{"compound": "Ni3TeSe", "space_group": "P21/m", "method": "r²SCAN+rVV10", "magnetic moment per atom [μB per atom]": 0.00}
{"compound": "Ti4In2CO", "space_group": "P-3m1", "method": "DFT (r2SCAN)", "remark": "the magnetic order is undecided", "magnetic moment per atom [μB per atom]": 0.00}
{"compound": "K2HfO3", "space_group": "P63/mcm", "method": "DFT (r2SCAN)", "magnetic moment per atom [μB per atom]": 0.00}
{"compound": "Sc2Cu2In", "space_group": "P4/mbm", "method": "DFT (r2SCAN)", "magnetic moment per atom [μB per atom]": 0.00}